Simulation summary

Q: What does PET-MAD (a learned potential) give for Si migration along O-Si⁴⁺-O at the Si(111)/SiO2 interface (model A, around site 16, Si-O-Si angles 139° and 152°)?
A: The energy of formation relative to the atom in the silicon crystal is 3.86 eV, the ΔE of the hop is 0.918 eV and the activation energy for migration is 2.73 eV.

Q: What does r2SCAN give for the Σ5(210) boundary of copper with its compressed atomic site left vacant?
A: The mean segregation energy ΔE_seg per point defect is -1.18 eV, the EGB is 1.00 J/m², the excess volume is 0.349 Å and the grain boundary specific resistivity is 0.1424 fΩ m².

Q: What does PET-MAD (a learned potential) give for O_ads on Zr(0001) covered with one monolayer of Al?
A: The O adsorption energy at 1/4 ML coverage is -5.60 eV, the O adsorption energy (θ = 1/4 → 1/2 ML) is -5.75 eV, the oxygen adsorption energy for the coverage step from 1/2 to 1 ML is -6.00 eV and the ν⊥(O) at 1/4 ML is 246 1/cm.

Q: What does PET-MAD (a learned potential, unrelaxed) give for wide sample 1 of the contact of amorphous Ti0.50Si0.50 on silicon with Si replaced by As at plane 4, site 3 (4 Si neighbours)?
A: The energy of segregation from the bulk is -0.0171 eV.

Task: estimate the PET-MAD (a learned potential, unrelaxed) result for the boron dopant replacing germanium at site 4 of atomic plane 3 (coordinated by 2 Ge and 2 Si) at the interface between Si0.5Ge0.5 and amorphous Ti0.50(Si,Ge)0.50, sample 6.
Answer: energy of segregation from the bulk 0.137 eV

Q: What does a tunnelling model on r2SCAN (VASP, relaxed) give for Ga for Si in the film (site 14, with 6 Ti and 2 Si as neighbours) at a contact of amorphous Ti0.33Si0.67 on Si, sample 4?
A: The log10 of the specific contact resistivity in Ω·cm² is -9.03.

Q: What does kinetic Monte Carlo on PET-MAD (a learned potential) give for O-covered Zr(0001) prepared by dosing 1 L of O2 at 600 K?
A: The Θ(O) is 0.31 ML.

Task: estimate the CCSD(T) at the basis limit result for the insertion of SiH(NH2) into H3CH2Si-Cl.
Answer: binding energy (BE) of the intermediate complex 9.69 kJ/mol, insertion activation energy ΔE‡ 36.58 kJ/mol and reaction energy E_rxn -155.47 kJ/mol

Task: estimate the PET-MAD (a learned potential, unrelaxed) result for Ga for Ge in the film (site 10, with 3 Ti, 1 Ge and 3 Si as neighbours) at a contact of amorphous Ti0.50(Si,Ge)0.50 on Si0.5Ge0.5, sample 7.
Answer: energy of segregation from the bulk -0.187 eV

Q: What does PET-MAD (a learned potential) give for carbon moving between two NH-substituted O sites by way of Si⁴⁺ at the -3.0%-strained interface between Si(001) and SiO2 (model A, Si–O–Si angles of 126° and 162° around site 4)?
A: The ΔE of the hop is 2.18 eV and the activation energy for migration is 3.72 eV.

Q: What does PET-MAD (a learned potential) give for a Σ3(112) grain boundary in Ir with P at interstitial site 2?
A: The mean segregation energy ΔE_seg per point defect is -0.864 eV, the EGB is 0.0808 J/m² and the excess volume is 0.765 Å.

Q: What does the mean of r2SCAN and BEEF-vdW give for the O/Sc(0001) system at an applied strain of +3%?
A: The O adsorption energy at 1/4 ML coverage is -6.60 eV, the O adsorption energy (θ = 1/4 → 1/2 ML) is -6.52 eV, the oxygen adsorption energy for the coverage step from 1/2 to 1 ML is -6.37 eV, the adsorbate-induced work function change at 1/4 ML is 0.03 eV, the ν⊥(O) at 1/4 ML is 234 1/cm and the swap energy of the two topmost layers of the oxygen-covered surface is 0.00 eV/atom.

Q: What does r2SCAN give for wide sample 3 of the Si0.5Ge0.5/amorphous Ti0.50(Si,Ge)0.50 interface with Sb in place of Si at site 1 of layer 5 (surrounded by 3 Ge and 1 Si)?
A: The dopant-induced volume change is 8.63 Å3, the residual energy after dopant removal is 2e-05 eV and the size of the volume change retained after the dopant is taken out is 0.058 Å3.

Task: estimate the PET-MAD (a learned potential, unrelaxed) result for Sb for Si in plane 5 (site 4, with 4 Si as neighbours) at a contact of amorphous Zr0.50Si0.50 on Si, sample 2.
Answer: energy of segregation from the bulk -0.11 eV

Task: estimate the LDA (SIESTA, unrelaxed, minimal basis) result for the Ru (10-11) GB with C_i at site 1 in a 2× cell.
Answer: grain boundary specific resistivity 0.3663 fΩ m²

Task: estimate the PET-MAD (a learned potential) result for a Σ = 9 (114) CSL boundary in molybdenum (second configuration) doped interstitially with S at site 2.
Answer: mean segregation energy ΔE_seg per point defect -2.69 eV and excess volume 0.602 Å

Task: estimate the kinetic Monte Carlo on PET-MAD (a learned potential) result for oxygen on a monolayer of Rh on Ir(111), after 1000 L of O2 at 250 K.
Answer: Θ(O) 0.77 ML

Q: What does HSE06 + SOC give for wide sample 7 of the contact of amorphous Ti0.50Si0.50 on silicon with Si replaced by S at plane 3, site 1 (4 Si neighbours)?
A: The energy of segregation from the bulk is -1.96 eV and the electron barrier height shift is -0.235 eV.

Q: What does PET-MAD (a learned potential, grain ang: 18, relaxed ang: 14) give for a Σ5(310) grain boundary in Cu with S at interstitial site 1 (2-fold supercell)?
A: The mean segregation energy ΔE_seg per point defect is -0.52 eV, the EGB is 0.747 J/m² and the excess volume is 0.559 Å.

Task: estimate the OrbMol (a learned potential, on PBE0 structures) result for the reaction of HF with H3Si-OCF3.
Answer: activation energy 0.972 eV and ΔEr -0.370 eV

Q: What does PET-MAD (a learned potential) give for O hopping along Si²⁺-O-Si⁴⁺ at a Si(001)/SiO2 interface, model B (across 30: Si-O-Si 160°)?
A: The ΔE of the hop is 0.000122 eV and the activation energy for migration is 0.46 eV.

Q: What does PET-MAD (a learned potential) give for As diffusion via the O–Si⁴⁺–S_O path at the Si(110)/SiO2 interface (ε = +1.5%, model E, site 25, ∠Si–O–Si = 157°, 138°)?
A: The energy of formation relative to the atom in the silicon crystal is 3.38 eV and the ΔE of the hop is -0.666 eV.

Task: estimate the HSE06 + SOC result for In for Si in plane 2 (site 4, with 4 Si as neighbours) at a contact of amorphous Ti0.50Si0.50 on Si, sample 24.
Answer: energy of segregation from the bulk -0.807 eV and electron barrier height shift 0.415 eV

Q: What does LDA (SIESTA, on a learned potential's structure, single-ζ) give for a Σ11(113) grain boundary in Cu with C in hole 1 and C for its roomy atom and C for its tight atom, in a 3-fold cell?
A: The grain boundary specific resistivity is 0.9195 fΩ m².

Q: What does PET-MAD (a learned potential, unrelaxed) give for As_Si in the film at the a-Ti0.50(Si,Ge)0.50/Si0.5Ge0.5 interface (sample 11, site 1, coordination: 2 Ge, 2 Si)?
A: The energy of segregation from the bulk is -0.624 eV.

Q: What does HSE06 (VASP) give for O_ads on Re(0001) covered with one monolayer of W (remark: may be unconverged)?
A: The adsorbate-induced work function change at 1/4 ML is -0.02 eV.

Task: estimate the PET-MAD (a learned potential) result for O/W(1 ML)/Ru/Ir(111).
Answer: O adsorption energy at 1/4 ML coverage -5.15 eV, O adsorption energy (θ = 1/4 → 1/2 ML) -5.15 eV, oxygen adsorption energy for the coverage step from 1/2 to 1 ML -4.73 eV and ν⊥(O) at 1/4 ML 546 1/cm

Task: estimate the PET-MAD (a learned potential) result for oxygen on a monolayer of Al on Pd on Al(111) at +2% strain.
Answer: O adsorption energy at 1/4 ML coverage -5.39 eV, O adsorption energy (θ = 1/4 → 1/2 ML) -5.65 eV, oxygen adsorption energy for the coverage step from 1/2 to 1 ML -6.39 eV and ν⊥(O) at 1/4 ML 354 1/cm

Task: estimate the r2SCAN result for the Σ11(113) copper grain boundary co-doped with interstitial boron (site 1) and interstitial hydrogen (site 2).
Answer: mean segregation energy ΔE_seg per point defect -0.461 eV, EGB -1.04 J/m², excess volume 0.701 Å and grain boundary specific resistivity 0.9039 fΩ m²

Q: What does PET-MAD (a learned potential) give for oxygen on a monolayer of Os on Pt on Os(0001) at +8% strain?
A: The O adsorption energy at 1/4 ML coverage is -5.16 eV, the O adsorption energy (θ = 1/4 → 1/2 ML) is -3.94 eV, the oxygen adsorption energy for the coverage step from 1/2 to 1 ML is -2.78 eV and the ν⊥(O) at 1/4 ML is 378 1/cm.

Task: estimate the PET-MAD (a learned potential) result for O2 on a monolayer of Os on Ir(111), with oxygen at 3/4 ML.
Answer: E_act (O2 diss.) 0.00 eV and O2 adsorption energy (dissociative) -4.89 eV

Task: estimate the r2SCAN (our DFT code, relaxing) result for a Σ7(123) grain boundary in Mo with vacancies at both the loose and tight sites.
Answer: mean segregation energy ΔE_seg per point defect -3.09 eV, EGB 2.03 J/m², excess volume 0.254 Å and grain boundary specific resistivity 0.7472 fΩ m²